HISS gives interstitial O2 in amorphous In-Ga-O (In:Ga = 1:5) (void-adjacent site where it sits as triplet O2 in charge state 0, neither O bonded to a metal) (remark: a learned potential made the glass; not checked against measurements, and a related check on crystals missed; one site in one model; includes a lasting rearrangement of the glass) a U_eff of 0.26 eV.
r2SCAN+rVV10 gives a single C adatom on clean TiN(100) (remark: not checked against measurements; the program warned about an electronic state) an atomic adsorption energy with respect to the isolated atom (negative means binding) of -5.543 eV.